compound & system & functional & mean Ti charge state from Bader partitioning, positive for electron loss [e] & mean Hf charge state from Bader partitioning, positive for electron loss [e] & mean O charge state from Bader partitioning, positive for electron loss [e] \\
\hline
orthorhombic antipolar HfO$_{2}$ (space group No. 61, Pbca) containing titanium on 12.5% of its cation sites & ε$_{xx}$ = ε$_{yy}$ = -2% referred to the polar phase's (001) plane, this phase's own lowest-energy orientation, one SQS realization, Hf$_{28}$Ti$_{4}$O$_{64}$ & r2SCAN+rVV10 & 2.36 & 2.73 & -1.34 \\